DFT results

## Ge₃Te₂ (P3̄m1)
r2SCAN+rVV10 results
enthalpy of formation: 0.08 eV atom⁻¹